## the reaction NH3* → NH2* + H* on Ru(0001) precovered with 11.8 O per nm², 1.02 nm² cell
optB88-vdW//rev-vdW-DF2 results
remark: the same calculation in rev-vdW-DF2 missed its lab check on clean surfaces' barriers
activation barrier from the adsorbed reactant: 2.02 eV
reverse activation barrier from the separately adsorbed products: 0.59 eV
energy of the transition state less that on the clean surface, both relative to the gas: 0.23 eV

## splitting of chemisorbed AlHF into adsorbed AlF and a hydrogen adatom on Al-terminated RuAl(100)
r2SCAN+rVV10//rev-vdW-DF2 results
remark: the same calculation in rev-vdW-DF2 missed its lab check
activation barrier from the adsorbed reactant: 1.06 eV

## reaction Rh(chd)* → Rh(cyclo[CH2CHCHCHCHCH])* + H* on Rh(211), chd: 1,3-cyclohexadiene
rev-vdW-DF2 results
remark: this method missed its lab check
activation barrier from the adsorbed reactant: 0.32 eV

## the reaction Al(Me-amd)I2* → Al(Me-amd)I* + I* on Al/Co-terminated CoAl(110), Me-amd: N,N'-dimethylacetamidinate
rev-vdW-DF2 results
remark: this method missed its lab check; an adsorbate has partly split
activation barrier from the adsorbed reactant: 0.15 eV

## splitting of chemisorbed AlClF into adsorbed AlCl and a fluorine adatom on Al-terminated Al₃Ta(110)
rev-vdW-DF2 results
remark: this method missed its lab check
activation barrier from the adsorbed reactant: 0.66 eV

## the reaction Ta(NH)Br2* → TaBr2* + NH* on N-terminated ε-TaN(10-11)
optB88-vdW//rev-vdW-DF2 results
remark: the same calculation in rev-vdW-DF2 missed its lab check; the saddle has no imaginary mode on a rigid slab
activation barrier from the adsorbed reactant: 1.05 eV

## *CHCC → *CCC + *H on theta-CuAl₂(001) (Al-terminated)
rev-vdW-DF2 results
remark: this method missed its lab check; the surface itself rearranges
activation barrier from the adsorbed reactant: 1.96 eV

## Mo(111): cyclo[C(CHCH₂)CHCHCHCHCH]* → cyclo[C(CHCH)CHCHCHCHCH]* + H*
optB88-vdW//rev-vdW-DF2 results
remark: the same calculation in rev-vdW-DF2 missed its lab check
activation barrier from the adsorbed reactant: 0.84 eV
energy of the transition state relative to the gas-phase reactant: -2.12 eV

## the reaction TiBr* → Ti* + Br* on Si-terminated C54-TiSi2(111) precovered with 8.8 Si per nm², 1.36 nm² cell
optB88-vdW//rev-vdW-DF2 results
remark: the same calculation in rev-vdW-DF2 missed its lab check on clean surfaces' barriers
activation barrier from the adsorbed reactant: 1.03 eV
reverse activation barrier from the separately adsorbed products: 0.15 eV
energy of the transition state less that on the clean surface, both relative to the gas: 0.00 eV

## hydrogen transfer from CH₂CC* to the Sc/Si-terminated ScSi(010) surface (c < a < b axis convention) to give CHCC* and H*
RPBE//rev-vdW-DF2 results
activation barrier from the adsorbed reactant: 1.36 eV

## reaction CHOH* → CH* + OH* on Al-terminated γ-TiAl(110)
r2SCAN+rVV10//rev-vdW-DF2 results
remark: the same calculation in rev-vdW-DF2 missed its lab check; the slab's lower magnetic state isn't used
activation barrier from the adsorbed reactant: 0.03 eV

## splitting of SiH(CH₃)₃* into co-products SiH(CH₃)₂* and CH₃* on the (0001) face of cobalt
r2SCAN+rVV10//rev-vdW-DF2 results
remark: the same calculation in rev-vdW-DF2 missed its lab check; it probably has a faster way to split
activation barrier from the adsorbed reactant: 1.17 eV
energy of the transition state relative to the gas-phase reactant: 0.71 eV